According to HSE06 + SOC, the AlGaN (Al content 6.25%)–In0.25Al0.625Ga0.125N heterointerface, pseudomorphic on GaN(0001) (remark: this method failed a lab check: barrier for holes) has a ΔEv (Al0.0625Ga0.9375N relative to In0.25Al0.625Ga0.125N) of 0.176 eV.
At the HSE06 + SOC level, the InAlN (In content 18.75%)–AlN heterointerface, pseudomorphic on AlN(0001) (remark: this method failed a lab check: barrier for holes) shows a ΔEv (In0.1875Al0.8125N relative to AlN) of 0.426 eV.